{"compound": "Co at the coincidence interface of Rh(111) with Ti(0001)", "system": "one solute atom per 1.00 nm², matched at 16:13 surface cells, rotated by 13.9°, Ti strained by 1.6% and 1.6%", "method": "r²SCAN", "remark": "not checked against measurements; an idealized interface, with no sites tried inside the Ti; a lower structure may exist; the conductor would break within itself first", "free-surface segregation energy of a solute from a substitutional site in bulk Rh to the Rh fracture surface (negative if bound) [eV]": -0.23}